DFT results

At the transition-state theory on optB88-vdW//r²SCAN+rVV10 level, MoF6 adsorbed on amorphous Al$_2$O$_3$ with no terminating surface groups (lateral cell area: 1.11 nm²) (remark: not checked against measurements; one patch of a glass that a learned potential made; the adsorbed molecule has a nearly broken bond) shows an Arrhenius desorption activation energy of the intact molecule at 250 °C of 2.20 eV, a log10[k$_{des}$,mol (s⁻¹)] at 150 °C of -8.3, a log10[k$_{des}$,mol (s⁻¹)] at 250 °C of -3.3, a log10[k$_{des}$,mol (s⁻¹)] at 350 °C of 0.1 and a log10[k$_{des}$,mol (s⁻¹)] at 450 °C of 2.5.